trigonal GaInTe2 in P3m1 / HSE12s / computed band gap 0.96 eV